1. V-Al compound V<sub>3</sub>Al [P4/mmm]: HSE06 formation energy -0.23 eV/atom
2. Mo2WN6 [C222]: MACE-MPA-0 (machine-learned potential) formation energy -0.08 eV/atom
3. Li3AgCl4 [R3m]: r²SCAN formation energy -1.69 eV/atom
4. Cs<sub>2</sub>PtF<sub>4</sub>Cl<sub>2</sub> [I4/mmm]: r2SCAN+SOC formation energy -2.11 eV/atom
5. silver aluminum selenide (AgAlSe<sub>2</sub>) [R-3m]: r2SCAN+D3(BJ) formation energy -0.63 eV/atom
6. Ta-Co-Ir compound Ta<sub>2</sub>CoIr<sub>3</sub> [R-3m]: PBEsol formation energy -0.29 eV/atom
7. In<sub>4</sub>BP<sub>5</sub> [R3m]: PBEsol formation energy 0.01 eV/atom
8. sodium platinum selenide Na<sub>2</sub>PtSe<sub>2</sub> [Cmc2<sub>1</sub>]: r²SCAN formation energy -0.97 eV/atom